DFT results

Q: What does DFT-r2SCAN give for a HfNbMn3Fe(11-20) slab [P63mc, #186]?
A: The surface energy is 2.27 J/m2.